PBEsol predicts that tetragonal CoNi$_2$Si$_6$ in I4/mmm (at 4.5 GPa) has a relative volume change of -2.403 %.
HSE06@PBE gives rhombohedral sodium hydrogen difluoride in R$\bar{3}$m (-2.4% uniaxial strain along [0001]) a calculated lowest direct bandgap of 9.010 eV.